First-principles data

- NiSi (#62), random substitution of nickel by cobalt, 3.1 defects per 100 lattice sites, i.e. 6% of the Ni sublattice: LDA on PBEsol geometries density of states at the Fermi level 0.27 states/(eV atom)
- Ir (#225), random substitution of iridium by fluorine, 5.8 for every 100 atomic sites of the perfect crystal: DFT-PBEsol (remark: many defects may have changed form on relaxing) shortest distance from F to the nearest F 2.16 Å, shortest distance from F to the nearest Ir 2.06 Å, shortest distance from Ir to the nearest Ir 2.57 Å
- SiC (#186), substitutional P on the C site at a pure-edge threading dislocation (b = a), 4H polytype, b = 1/3⟨11-20⟩, line direction [0001], slip plane (1-100), lowest-energy core found, defect spacing 10.1 Å along the line: DFT (r2SCAN) (remark: this method missed its lab check in Si; may not be converged with the cell's size; a better reconstructed core would probably bind less) binding energy to the dislocation (positive if they attract, Fermi level 0.69 eV above the valence band) 3.61 eV, binding energy to the dislocation (positive if they attract, Fermi level 1.38 eV above the valence band) 4.10 eV
- zircon (ZrSiO4), lanthanum on the zirconium site neighboring nitrogen on the oxygen site, charge +1, spin 1/2, about C1 symmetry, nucleus: Zr with 7 O at 2.04 to 2.50 Å and 1 N at 2.26 Å, 2.26 Å from the atom with the most spin: DD-PBE0 on HSE06 geometries (remark: a lower, rearranged state exists; the isotropic part is numerically unsure by about 3 MHz; the isotropic part lacks core polarization) isotropic ⁹¹Zr hyperfine coupling a 9.51 MHz
- clean In0.5Ga0.5As(110) surface, etch step *Ga + *AsH2 + HF(g) → *Ga-F + AsH3(g) (HF turning AsH2 into AsH3, with its F going to Ga; once the site has reacted with 2 HF), 1.46 nm² supercell: RPBE//r2SCAN+rVV10 (remark: not checked against measurements; a better way to the gas may need less; the alloy is an ordered stand-in) desorption energy of the gaseous product 0.18 eV
- a 5-atom In cluster on bare β-Si3N4(0001), unreacted with the surface: r2SCAN+rVV10 (remark: this method missed its lab check; the heaped form may be barely stable, or a saddle; the surface is metastable, as it has a lower form) energy of the heaped or upright form less the flat-lying form 1.08 eV
- Si (Fd-3m), interstitial Ge at the Lomer edge dislocation, Burgers vector 1/2⟨110⟩, line along ⟨110⟩, glide plane (001), core structure: 5/7 ring, one defect per 15.4 Å of line: HSE06 on r2SCAN geometries (remark: the same calculation in r2SCAN missed its lab check; the crystal between the cell's cores is strongly sheared) binding energy to the dislocation (positive if they attract, Fermi level at mid-gap, charge 0 at the core and +2 in the bulk) 2.39 eV, binding energy to the dislocation (positive if they attract, charge 0) 2.49 eV, binding energy to the dislocation (positive if they attract, charge -1) 2.91 eV
- a-In–Ga–Zn–O with cation ratio In:Ga:Zn = 2:1:1, O atom (bonded to 1 In, 1 Ga and 1 Zn; 3.14 Å from the defect) at an O vacancy with one H 2.9 Å away (charge -1; as H on metal; the missing O was bonded to 2 In, 1 Ga and 1 Zn; the metals nearest to the vacant site are Ga at 1.6 Å, In at 1.9 Å, Zn at 2.3 Å, In at 2.3 Å and Zn at 3.0 Å): HSE06 on r2SCAN geometries (remark: such values missed their lab check; a learned potential made the glass; it may ionize in a larger cell; metals trap two of the electrons, and in HSE06 such forms are almost never as stable as charge +1) quadrupole coupling C_Q of ¹⁷O 5.86 MHz
- Cu (#225), Mg_Cu–Mg_Cu defect pair, 108-site supercell, pair separation 2.71 Å, lattice-site separation 2.53 Å, 4 common host neighbors: RPBE on rescaled r2SCAN geometries (remark: the same calculation in r2SCAN missed its lab check on indium's pairs in Cu and Ag) binding energy (positive if they attract) -0.150 eV
- amorphous Hf2Si2O5N2, reaction Hf-N + H2 → Hf-H + H-N of one molecule with one Hf-N bond, at one 2.22 Å bond picked as typical, with the attacked Hf bonded to 3 O and 4 N, and the leaving N to 4 Hf at angles of 94°, 112° and 113° to the bond: r2SCAN on r2SCAN+rVV10 geometries (remark: the same calculation in r2SCAN+rVV10 missed its lab check on reaction energies; a learned potential made the glass; other bonds change too; the search is unsure in glasses with a metal; the attacked bond doesn't fully break; includes a lasting rearrangement of the glass) reaction energy (from the free gas and the empty glass, negative if favourable) 1.60 eV
- α-quartz SiO2(0001) carrying 9.7 F/nm², where 4.2 O/nm² were each replaced by 2 F, surface unit cell of 1.44 nm²: RPBE//r2SCAN+rVV10 shift of the vacuum level from the unmodified surface (against the potential deep in the slab) 0.03 eV
- a-In–Ga–Zn–O with cation ratio In:Ga:Zn = 3:2:1, Ga atom (bonded to 4 O; 3.36 Å from the defect) at an O vacancy (charge +2; the missing O was bonded to 3 In; nearest metals In at 2.0 Å, In at 2.3 Å, In at 2.4 Å, Ga at 3.1 Å and Ga at 3.4 Å): DFT (r2SCAN) (remark: such values missed their lab check; a learned potential made the glass; the sign means little, as η is near 1) quadrupole coupling C_Q of ⁷¹Ga 9.4 MHz, field-gradient asymmetry η 0.94